DFT results

RPBE predicts that a sheet of ZrSnSe3S has a work function φ of 5.80 eV.